Simulation summary

With GGA-PBEsol, we obtain for a neutral Hf vacancy in Hf2IrAl3 (R-3m) (24-atom cell, from the pure elements) a formation energy of 3.2 eV.
Calculations on the neutral V_{Zr} defect (site 2 of 4) in Zr2B (R3m) (Zr-rich case, periodic cell with 24 atoms) with PET-MAD-S 1.6 (machine-learned potential) yield a formation energy of 4.0 eV.
Calculations on the neutral V_{Ba} defect in BaAlSiF (P4/nmm) (32-atom supercell, referenced to the pure elements) with rVV10 (remark: doubtful: it includes the strain energy of another functional's geometry) yield a formation energy of 4.7 eV.
With HSE, we obtain for the neutral V_{Hf} defect (site 1 of 2) in Hf4MoC3N2 (R-3m) (30-atom supercell, referenced to the pure elements) (remark: doubtful: it includes the strain energy of another functional's geometry) a formation energy of 5.5 eV.
With GGA-PBEsol, we obtain for the neutral K_{i} defect in KAuCl4 (P21/c) (24-atom supercell, referenced to the pure elements) a formation energy of -2.4 eV.
With PET-MAD-S 1.6 (machine-learned potential), we obtain for a neutral Y vacancy (6-fold site) in Y4GaN3 (P63/mmc) (48-atom cell, from the pure elements) a formation energy of 4.6 eV.
With HSE, we obtain for the neutral V_{Ga} defect (site 3 of 4) in YZr2Ga9 (P4/mmm) (24-atom supercell, referenced to the pure elements) (remark: doubtful: it includes the strain energy of another functional's geometry) a formation energy of 0.8 eV.
Calculations on the neutral V_{P} defect (site 3 of 3) in In6P3As2Sb (Pm) (24-atom supercell, referenced to the pure elements) with GGA-PBEsol yield a formation energy of 2.4 eV.